First-principles data

SiO2(101) (α-cristobalite, 4.9 single silanols/nm²), band of the bend of OH bonded to Si (mixed with the Si-O stretch of OH bonded to Si; the lower in wavenumber of 2 such; one mode per cell) at the reacting site before the step O-SiMe3* + AlMe2(OiPr) → O-AlMe(OiPr)* + SiMe4 (earlier: SiMe3(NMe2) binds at O-H and loses NMe2 as HNMe2), A_cell = 1.6 nm² / DFT (PBEsol) (remark: not checked against measurements; rough, from few k-points) / IR intensity per cell summed over both in-plane directions: 170 km/mol
β-Si3N4(0001) with 6.0 NH2 and 6.0 NH per nm², band of the symmetric Si-C stretch of CH3 bonded to Si (mixed with the symmetric Si-N stretch of NH bonded to two Si; 2 modes per cell) at the reacting site after the step N-H* + SiMe3(NMe2) → N-SiMe2(NMe2)* + CH4, 1.5 nm² cell / DFT (PBEsol) (remark: not checked against measurements; the product may have lower forms; rough, from few k-points) / IR intensity per cell summed over both in-plane directions: 32 km/mol
Si(100)-(2×1), with one H on each dimer atom, band of the symmetric C-H stretch of CH3 bonded to C (6 modes per cell) at the reacting site after the step Si-H* + Hf(NEt2)4 → Si-Hf(NEt2)3* + HNEt2, 1.2 nm² cell / rev-vdW-DF2 (remark: not checked against measurements; the product may have lower forms) / IR intensity per cell with the field normal to the surface: 24 km/mol
monoclinic HfO2(001) after amination, bearing bridging NH2 at 3.8 nm⁻² and bridging OH at 3.8 nm⁻², band of the antisymmetric deformation of CH3 bonded to Si (6 modes per cell) at the reacting site after the step N-H* + SiMe3(NMe2) → N-SiMe3* + HNMe2, A_cell = 1.1 nm² / r²SCAN+rVV10 (remark: not checked against measurements; the product may have lower forms) / IR intensity per cell with the field normal to the surface: 6.0 km/mol